Within GGA-PBEsol, a substitutional Zr impurity at the Ta site in TiTaSi2 [No. 166] (25% Zr-doped) is found to have a density of states within about 0.4 eV of the Fermi level of 0.517 states/eV per atom.

Within r²SCAN, La2MnCoSn2 [No. 115] is found to have a density of states within about 0.4 eV of the Fermi level of 0.697 states/eV per atom, a spin polarisation near the Fermi level of -41.00 % and a largest spin moment on one atom of 3.899 μB.

Within r²SCAN, Ti3V2Si3 [P63/mcm] (remark: doubtful: the average over energy may be far from the value at the Fermi level itself, and can even change the other way) is found to have a density of states within about 0.4 eV of the Fermi level of 0.621 states/eV per atom.

Within r²SCAN, Mo6IrCu [No. 123] is found to have a density of states within about 0.4 eV of the Fermi level of 0.762 states/eV per atom.

Within r²SCAN+D4, 6R-CaSi2 [R-3m] is found to have a density of states within about 0.4 eV of the Fermi level of 0.151 states/eV per atom.

A substitutional Si impurity at the Ga site in A15 Mo3Ga (sublattice concentration 1/8) was studied in GGA-PBE, where its density of states within about 0.4 eV of the Fermi level equals 0.469 states/eV per atom.

A substitutional Fe impurity at the Co site (next to 4 Co) in τ-Co23B6 (sublattice concentration 1/23) was studied in GGA-PBEsol, where its density of states within about 0.4 eV of the Fermi level equals 1.068 states/eV per atom, its spin polarisation near the Fermi level equals -47.88 %, its net spin moment of the cell equals 27.48 μB and its largest spin moment on one atom equals 2.737 μB.

Within GGA-PBEsol, LaPd2Sb2 [No. 129] is found to have a density of states within about 0.4 eV of the Fermi level of 0.389 states/eV per atom.